compound	space group	system	theory	remark	result
Fe2Ni4PdPt	No. 47	-2% equibiaxial strain in (001)	PET-OMat-S (machine-learned potential)	-	volume 12 Å^3/atom
CuLiS	No. 111	-	GGA-PBE	-	electron effective mass 0.15 m_0
rhombohedral AlBiO3	No. 161	-2.25% equibiaxial strain in (0001)	LDA	-	calculated Eg (direct) 2.693 eV
O8SiSn3	No. 65	-	GW (G₀W₀@PBEsol)	-	calculated energy band gap 3.0 eV
Ni2SeTe	-	atomically thin sheet, uniaxial ε = -1.2% along the shortest lattice translation	GGA-PBE	doubtful	workfunction 4.9 eV
KNaCl2	P-3m1	+0.75% biaxial strain in the (0001) plane	LDA	-	hole conductivity effective mass (directional harmonic mean) 1.228 m_0; energy relative to the unstrained structure 0.186 meV/atom; ⟨σ∥⟩ (tension positive) 0.360 GPa
ScInN2	R-3m	-	GGA-PBEsol	-	electron effective mass 0.69 m_0
AlCuPd2	No. 187	P = 4 GPa	GGA-PBEsol	-	volume 14 Å^3/atom